r2SCAN+rVV10 run on bare (010)-oriented β-Ga2O3 surface, surface Ga atom (bonded to 3 O, and to F of the adsorbate; 0.1 Å below the adsorbate-free surface's top heavy atom; one of 2 alike) beside reacted WF6 (split into F5W (on Ga and O) and F (on Ga)), coverage = 0.73/nm2 (remark: the surface is metastable, as it has a lower form; other products may be lower) finished: shortest Ga–O bond length = 1.76 Å, maximum Ga–O bond length = 1.88 Å, Ga–F bond length to the adsorbate = 1.90 Å